{"formula": "Rb2Co2RhS4", "sg": "Fmmm", "xc": "r²SCAN", "electron density of states mass [m_e]": 1.2, "effective density of conduction states at 300 K [per cm³]": 3.4e+19, "distance to the next conduction band of its spin [eV]": 0.51, "distance to the conduction bottom of the other spin [eV]": 0.46, "hole mass [m_e]": 3.8, "hole density of states mass [m_e]": 4.0}
{"formula": "Ba2BiGa11O20", "sg": "Cm, #8", "xc": "r²SCAN", "volume [Å³/atom]": 13.2}
{"formula": "cuprous oxide", "sg": "Imma, #74", "xc": "r²SCAN", "bulk over shear modulus": 3.11, "longitudinal sound speed [km/s]": 3.71, "transverse sound speed [km/s]": 1.76, "mean sound speed [km/s]": 1.98, "Debye temperature [K]": 250, "minimum lattice thermal conductivity [W/(m K)]": 0.73, "experiment": "Cu2O (Pn-3m): longitudinal speed of sound = 4.5 km/s (single crystal); Cu2O (cuprite, Pn-3m): Debye temperature = 188 K (298 K)"}
{"formula": "Cu2MgSbS4", "sg": "I-42m, #121", "xc": "r²SCAN", "bulk modulus [GPa]": 66}
{"formula": "Rb3TlAc2O6", "sg": "C2/m, #12", "xc": "r²SCAN", "mean electron effective mass [m_e]": 0.52}
{"formula": "La2RhIr4B4", "sg": "Fmmm", "xc": "r²SCAN", "interband ε2 (0.5 eV)": 24, "interband ε2 (0.75 eV)": 24, "interband ε2 (1 eV)": 27, "interband ε2 (1.25 eV)": 22, "interband ε2 (1.5 eV)": 20, "interband ε2 (2 eV)": 17}
{"formula": "K2Y2NpO6", "sg": "C2/m, #12", "xc": "r²SCAN", "distance to the next valence band of its spin [eV]": 0.07}
{"formula": "SrHgPaBr6", "sg": "P-31c", "xc": "r2SCAN+rVV10 shifted to the HSE06 gap", "calculated onset above band gap [eV]": 0.77, "onset of direct absorption at 10 per μm [eV]": 3.95, "direct absorption at 589 nm [per μm]": 0.00, "efficiency of an ideal solar cell 0.5 μm thick by direct absorption [%]": 2.0}
{"formula": "La2Ir4CuSi3", "sg": "P-4m2, #115", "xc": "r²SCAN", "states at the Fermi level per eV per atom of its element (La 5d)": 0.68, "states at the Fermi level per eV per atom of its element (La 4f)": 0.092, "states at the Fermi level per eV per atom of its element (Ir 5d)": 0.39, "states at the Fermi level per eV per atom of its element (Cu 3d)": 0.19, "states at the Fermi level per eV per atom of its element (Si 3p)": 0.42}
{"formula": "lead fluoroberyllate", "sg": "Pnma, #62", "xc": "r2SCAN+rVV10", "electrons per atom (filled shells, Pb 6s)": 1.8, "band centre from the valence band top (filled shells, Pb 6s) [eV]": -3.61, "electrons per atom (filled shells, Pb 6p)": 0.6, "band centre from the valence band top (filled shells, Pb 6p) [eV]": -3.05, "electrons per atom (filled shells, F 2p)": 5.6, "band centre from the valence band top (filled shells, F 2p) [eV]": -2.28}
{"formula": "ZrRhAl", "sg": "P-62m, #189", "xc": "r²SCAN", "elastic constant (C11) [GPa]": 230, "elastic constant (C12) [GPa]": 112, "elastic constant (C13) [GPa]": 144, "elastic constant (C33) [GPa]": 180, "elastic constant (C44) [GPa]": 76.3}
{"formula": "Ti4ZnSiN2", "sg": "P-6m2", "xc": "r²SCAN", "mean Bader charge (Ti) [e]": 1.47, "mean Bader charge (Zn) [e]": -0.95, "mean Bader charge (Si) [e]": -1.13, "mean Bader charge (N) [e]": -1.89}
{"formula": "Ni6AlSn", "sg": "P4/mmm", "xc": "r²SCAN", "plasma frequency [eV]": 2.41, "rms Fermi velocity [×10⁵ m/s]": 2.63, "resistivity times mean free path [×10⁻¹⁶ Ω m²]": 25.5, "lowest plasma frequency [eV]": 2.22, "highest plasma frequency [eV]": 2.50, "resistivity times mean free path along best axis [×10⁻¹⁶ Ω m²]": 22.3}
{"formula": "YSc2SnC", "sg": "P4/mmm, #123", "xc": "r²SCAN", "band centre from the Fermi level (filled shells, Sn 5p) [eV]": -2.67, "electrons per atom (filled shells, C 2p)": 3.5, "band centre from the Fermi level (filled shells, C 2p) [eV]": -2.82}
{"formula": "BaLaAg2", "sg": "P21/m", "xc": "r²SCAN", "absorption of a small sphere in water (400 to 700 nm) [μm²/μm³]": 30, "absorption of a small sphere in water (700 to 1350 nm) [μm²/μm³]": 6.8}
{"formula": "Rb3Ag3MgCl8", "sg": "R-3m, #166", "xc": "HSE", "calculated band gap [eV]": 4.32}